formula	case	method	remark	IIR per cell (E ⊥ surface) [km/mol]
α-cristobalite SiO2(101) with 4.9 single silanols per nm²	band of the rock of CH3 bonded to C (mixed with the twist of CH2 bonded to C and Zn; the higher in wavenumber of 2 such; one mode per cell) at the reacting site after the step O-SiMe3* + ZnEt2 → O-ZnEt* + SiMe3Et (earlier: SiMe3(NMe2) binds at O-H and loses NMe2 as HNMe2), 1.6 nm² cell	r²SCAN+rVV10	not checked against measurements; the product may have lower forms	0.1